Q: What does GGA-PBEsol give for the (100) surface of Sm3SbO3 in C2/m (11.9 Å film)?
A: The density of states within about 0.2 eV of the Fermi energy is 3.578 states/eV per atom, the spin polarisation in the vicinity of the Fermi level is 97.49 % and the maximum local spin moment is 5.199 μ_B.

Task: estimate the HSE06 result for a neutral Ga vacancy in orthorhombic Sc3GaO6 in Cmc2_1, No. 36 (40 atoms per supercell).
Answer: mean outward relaxation of the nearest neighbours around the defect 0.086 Å and max. displacement of host atoms 0.262 Å

Task: estimate the HSE06 result for the orthorhombic Ta5Ru6Pt (001) surface in Immm, No. 71 (6.3 Å thick layer).
Answer: density of states within about 0.2 eV of the Fermi energy 0.562 states/eV per atom

Q: What does GGA-PBEsol give for cubic CrIrAl2 in Fm-3m, No. 225?
A: The density of states within about 0.2 eV of the Fermi energy is 0.587 states/eV per atom, the avg. Fermi velocity v_F is 2.556 10⁵ m/s, the spin polarisation in the vicinity of the Fermi level is -76.94 %, the modulus of rigidity (Hill average) is 90.83 GPa, the Young's modulus E in the Hill approximation is 234.7 GPa and the single-crystal elastic constant C11 is 263.7 GPa.

Task: estimate the HSE06 result for a neutral Li interstitial in rhombohedral Sc2GeSe4 in R3m, No. 160 (28 atoms per supercell).
Answer: calculated maximum gap around the Fermi energy 0.439 eV and calculated HOMO-LUMO energy gap ΔE_HL 0.000 eV

Q: What does HSE06 give for Ca substituting for Mg in MgMoN2 in P63/mmc (1 in 8) (remark: doubtful: it includes the strain energy of another functional's geometry)?
A: The substitutional energy is 0.62 eV.

Task: estimate the GGA-PBEsol result for a (0001) film of Ta5Mo2 (about 13 Å thick ({111} on the underlying cubic axes), with V for the outermost Ta).
Answer: density of states within about 0.2 eV of the Fermi energy 0.976 states/eV per atom, spin polarisation in the vicinity of the Fermi level 11.71 % and maximum local spin moment 1.421 μ_B

Task: estimate the HISS result for a neutral Fr vacancy in Fr2LiInCl6 in Fm-3m (30-atom cell) (remark: doubtful).
Answer: net spin magnetic moment per cell 1 μ_B

Q: What does r²SCAN give for monoclinic SrPdIn3Ga in Cm, No. 8?
A: The density is 7.180 g/cm3, the average nearest-neighbour interatomic distance is 2.816 Å, the a is 16.95 Å, the b is 4.544 Å, the lattice parameter c is 7.306 Å and the ∠(a, c) of the conventional cell is 90.51 deg.

In the lab, Al2SiO5 (P-1) shows a band gap of 9.4 eV (kyanite, 300 K, normal-incidence specular reflectance).
Task: estimate the HSE06 result for kyanite (Al2SiO5).
Answer: calculated maximum gap around the Fermi energy 7.704 eV and calculated HOMO-LUMO energy gap ΔE_HL 7.704 eV

Task: estimate the HSE06 result for a neutral Al vacancy in rhombohedral PdNi3Ga3Al in R3, No. 146 (32-atom supercell, referenced to the pure elements) (remark: doubtful: it includes the strain energy of another functional's geometry).
Answer: formation energy 3.14 eV

Task: estimate the HSE06 result for monoclinic Ta2Nb2Ru5Co in Cm, No. 8 (remark: doubtful: it includes the strain energy of another functional's geometry).
Answer: E_form -0.36 eV/atom

Q: What does AM05 give for Sn on the As site in rhombohedral Rb5AgAs2 in R-3m, No. 166 (substitution level 1/8) (remark: doubtful: it includes the strain energy of another functional's geometry)?
A: The substitutional energy is 1.18 eV.

Task: estimate the MACE-MPA-0 (machine-learned potential) result for orthorhombic Ba3Mg6Pt3AgAu2 in Fmm2, No. 42.
Answer: average volume per atom 24.7 A^3/atom

Q: What does GGA-PBEsol give for Re on the Mo site (site 2 of 4) in a sheet of TiMo4S8Se2 (substitution level 1/8)?
A: The a is 3.179 Å, the b is 13.95 Å, the height difference Δz between the highest and lowest atoms is 3.313 Å, the mean dopant-site bond length (CN = 6) is 2.376 Å and the relative change in area per atom is -0.341 %.

Task: estimate the r²SCAN result for the orthorhombic titanium monotelluride (100) surface in Pnma, No. 62 (10.1 Å thick layer).
Answer: work function 4.62 eV

Q: What does r²SCAN give for the L1₂-ordered Pt3Ag (311) surface (4.8 Å thick layer)?
A: The surface formation energy is 1.75 J/m².

Q: What does r²SCAN give for Hf on the In site in rhombohedral IGZO in R3m, No. 160 (substitution level 1/7)?
A: The a is 3.318 Å, the lattice parameter c is 25.84 Å, the mean dopant-site bond length (CN = 6) is 2.113 Å and the volumetric strain based on volume per atom is 0.744 %.

Q: What does PET-OMAD-S (machine-learned potential) give for the orthorhombic Hg3SeTe2 (010) surface in Imm2, No. 44 (13.6 Å thick layer)?
A: The surface formation energy is 0.14 J/m².

Task: estimate the rev-vdW-DF2 result for Sn2PtS6 in R-3.
Answer: E_form -0.54 eV/atom

Task: estimate the optPBE-vdW result for a (110) film of Ca2Pd3 (about 9 Å thick, with La for the outermost Ca).
Answer: work function 3.55 eV

Q: What does PBEsol+DMFT give for a neutral Se vacancy in MoSSe in Pmma (24-atom cell)?
A: The maximum long-time d-shell magnetic moment in the paramagnetic phase is 0.083 μ_B and the maximum instantaneous local moment of a d shell is 1.777 μ_B.

Task: estimate the SevenNet-l3i5+D3(BJ) (machine-learned potential) result for Ag substituting for Ca in K2NiF4-type Ca2SiO4 in I4/mmm (1 in 10).
Answer: substitutional energy 6.93 eV

In experiments on InP (F-43m), the band gap is 1.35 eV (sphalerite, at Γ).
Task: estimate the DD-PBE0 result for cubic indium phosphide in F-43m, No. 216.
Answer: calculated maximum gap around the Fermi energy 1.135 eV and calculated HOMO-LUMO energy gap ΔE_HL 1.135 eV